Simulation summary

## Sc4AsSe3 in Cmmm, biaxially strained by +3% in the (001) plane
vdW-DF2 results
DOS within ~0.2 eV of EF: 0.655 states/eV per atom
energy relative to the unstrained structure: 14.63 meV per atom
mean biaxial stress (tension positive): 3.519 GPa

## VSi4C5 in P3m1
HSE06 hybrid DFT results
DOS within ~0.2 eV of EF: 0.052 states/eV per atom
spin polarization ratio near the Fermi energy: 99.82 %
largest single-site spin moment (m_max): 0.867 Bohr magnetons

## La3O4Cl in P4/mmm
SG4 results
volume: 18.9 Å3/atom

## 2H-MoTe2 in P6_3/mmc
HSE06 hybrid DFT results
theoretical band gap Eg: 1.19 eV
measured: band gap 1.0 eV (2H, bulk, indirect)